polar orthorhombic (Pca21) ZrO2 with Lu on 6.25% of the cation sites and compensating vacancies on 1.56% of the O sites, clamped to the polar phase's (111) plane at 0% biaxial strain, in its own lowest orientation, one quasi-random Zr30Lu2O63 cell / r2SCAN+rVV10 / effective coordination number around Lu 6.3 / mean bond distance of Lu to its bonded neighbours 2.219 Å / effective coordination number around Zr 6.7 / mean bond distance of Zr to its bonded neighbours 2.144 Å / effective coordination number around O 3.4 / mean bond distance of O to its bonded neighbours 2.146 Å